First-principles data

According to HSE06, AgK2As (space group Cmcm) has a calculated largest Eg near the Fermi energy of 1.827 eV and a calculated HOMO-LUMO gap of 1.827 eV. According to HSE12s, ZnAgAu6Ba2(010) (space group C2/m) (slab thickness = 6.9 Å) has a calculated band gap of 0.00 eV. According to rVV10, a sheet of Sn2Te2Se (space group R-3m) (1 layer) has a cleavage energy Ecl of 0.49 J m-2. According to PET-OMat-S (machine-learned potential), SnNb(001) (space group Cmcm) (slab thickness = 11.1 Å) has a surface energy σ of 1.71 J m-2. According to PBEsol, PtScMg(10-10) (space group P-62m) (slab thickness = 6.1 Å) has a mean density of states in a window of roughly ±0.2 eV centred on EF of 0.804 states/eV per atom. At the PBEsol level, InCdAgSe3 (space group Cm) shows a calculated band gap of 0.00 eV. According to PBEsol+DMFT, W3V(110) (space group Fm-3m) (slab thickness = 4.4 Å) has a maximum dynamically screened moment of a d shell in the paramagnetic state of 0.274 μ_B, a largest instantaneous d-shell magnetic moment of 1.862 μ_B and a QP mass enhancement of 1.096. According to r2SCAN+D3(BJ)-ATM, the Re_Si defect in CsCl-type ruthenium monosilicide (space group Pm-3m) (substituted fraction x = 1/16) has a substitutional energy of 3.59 eV. According to mBEEF, InY2N(110) (space group Cmcm) (slab thickness = 10.3 Å) (remark: doubtful: it includes the strain energy of another functional's geometry) has a surface energy σ of 1.20 J m-2. According to LDA, Co2NiSe4(010) (space group C2/m) (slab thickness = 5.3 Å) (remark: doubtful: it includes the strain energy of another functional's geometry) has a surface energy σ of 0.87 J m-2. At the TM level, Cr2Mo (space group Fd-3m) shows a mean density of states in a window of roughly ±0.4 eV centred on EF of 1.299 states/eV per atom. According to r²SCAN, AlZnLa(100) (space group Imm2) (slab thickness = 9.2 Å) has a mean density of states in a window of roughly ±0.2 eV centred on EF of 0.650 states/eV per atom. At the r2SCAN+rVV10 level, the V_Se (q = 0) defect in nickel selenide (NiSe) (space group P-3m1) (periodic cell with 36 atoms) shows a mean outward relaxation of the nearest neighbours around the defect of 0.003 angstrom and a maximum host-atom displacement Δr_max of 0.056 angstrom. According to r²SCAN, the Bi_Ge defect (5-fold site) in Ni2ZrGe3 (space group I4/mmm) (substituted fraction x = 1/12) has a mean density of states in a window of roughly ±0.4 eV centred on EF of 0.410 states/eV per atom. At the r²SCAN level, the (010) surface of fergusonite LuNbO4 (space group C2/c) (16.2 Å film) shows a calculated minimum direct band gap of 3.818 eV. According to r²SCAN, the Rh_Co defect in CoMn3 (space group P4/mmm) (substituted fraction x = 1/8) (remark: doubtful: the cell may not be fully relaxed) has an a-axis length of 2.979 angstrom, a lattice parameter c of 5.835 angstrom, a ⟨d⟩ from the doped site to its 8 NNs of 2.558 angstrom and an atomic volume change ΔΩ/Ω0 of -0.970 %. According to LDA, MnCuSrTe3 (space group P21/m) has a mean density of states in a window of roughly ±0.4 eV centred on EF of 0.483 states/eV per atom, a spin polarisation of the electronic states near the Fermi level of 66.24 % and a max. atomic spin moment ms of 3.960 μ_B. At the HSE06+D3 level, a 2D slab of Re2SeTe3 (space group P-1) (1-layer) shows a calculated minimum direct band gap of 1.779 eV. According to BEEF-vdW, the (110) surface of Ni2Cu (space group C2/c) (10.7 Å film) has a total magnetic moment per atom of 0.32 μ_B/atom. According to PBEsol, the v_O (q = 0) defect (site 2 of 2) in AlIn2VO6 (space group R3) (40-atom supercell, referenced to the pure elements) has a formation energy of 4.19 eV. At the SevenNet-0 (machine-learned potential) level, the C_i (q = 0) defect in Al4AuCaGe2 (space group R-3m) (32-atom supercell, referenced to the pure elements) shows a formation energy of 1.92 eV. At the PBEsol level, Nb2TaSc3C6(010) (space group C2/m) (slab thickness = 9.5 Å) shows a surface energy σ of 3.22 J m-2. At the r2SCAN+rVV10 level, Ru substituting for Ti in ZrTiTe4 (space group P2/m) (1 in 4) shows a mean density of states in a window of roughly ±0.4 eV centred on EF of 0.359 states/eV per atom. According to SevenNet-0 (machine-learned potential), RuTa11 (space group Immm) has a cell volume per atom of 17.9 Å³ per atom. According to r²SCAN, La2O(110) (space group P4/mmm) (slab thickness = 7.7 Å) has a surface energy σ of 0.70 J m-2. According to rMS-RPBEl, Cu2RhTi(100) (space group I4/mmm) (slab thickness = 7.1 Å) has a workfunction of 4.24 eV. At the HISS+SOC level, Sn2Pb2S3Se(110) (space group P4mm) (slab thickness = 8.8 Å) shows an ionization energy of 4.61 eV. According to SevenNet-0 (machine-learned potential), the (110) surface of Fe3CoNi (space group P4mm) (5.2 Å film) has a surface energy σ of 2.05 J m-2. According to r²SCAN, the Ru_Nb defect in cubic double perovskite strontium aluminum niobate (substituted fraction x = 1/4) has a total spin moment ms of the cell of 3.001 μ_B. At the r²SCAN level, the V_Ga (q = 0) defect in GaBiSe3 (space group P-1) (periodic cell with 30 atoms) (remark: doubtful) shows a total spin moment ms of the cell of 0.997 μ_B. According to r²SCAN, Ni8Pt(100) (space group I4/mmm) (slab thickness = 3.7 Å) (remark: doubtful) has a total magnetic moment per atom of 0.80 μ_B/atom. According to vdW-DF-C09, IrTaCa(101) (space group P4/nmm) (slab thickness = 11.2 Å) (remark: doubtful: it includes the strain energy of another functional's geometry) has a surface energy σ of 1.94 J m-2.